Calculated properties

| Formula | Symmetry | Case | Functional | Formation energy [eV per atom] | measured |
|---|---|---|---|---|---|
| LiCuMg3Se4 | P-42m | no spin | DFT-r2SCAN | -1.17 | - |
| NiIr2O5 | Pnma | - | r²SCAN+U | -1.00 | - |
| RuIr2O7 | P21212 | - | r²SCAN+rVV10 | -0.94 | - |
| Y2O3 | P63/mmc | - | DFT-r2SCAN | -3.75 | Y2O3 (Ia-3): formation enthalpy -1906.7 kJ/mol |
| chalcopyrite CdSiAs2 | - | - | r²SCAN+rVV10 | -0.19 | formation enthalpy -74.5 kJ/mol |
| Cs4SnTe4 (cesium tin telluride) | I-42m | - | r²SCAN+rVV10 | -1.05 | - |
| Mn2IrAl intermetallic | F-43m | - | DFT-r2SCAN | -0.54 | - |
| BaSrHf2N4 (barium strontium hafnium nitride) | Pbca | - | DFT-r2SCAN | -1.53 | - |
| CoAl2 | P4/mmm | - | DFT-r2SCAN | -0.36 | - |
| In2RuO6 (indium ruthenium oxide) | P321 | - | DFT-r2SCAN | -1.38 | - |
| Y2Ni2O5 | P2/m | - | r²SCAN+U | -2.61 | - |
| Y2FeMoO6 | R3 | - | r²SCAN+U | -2.87 | - |